olivine-type Tm2ZnS4, T = 300 K
functional: r2SCAN meta-GGA
wavenumber below which modes carry 50% of the heat in a polycrystal with 100 nm grains: 44 cm^-1
wavenumber below which modes carry 90% of the heat in a polycrystal with 100 nm grains: 101 cm^-1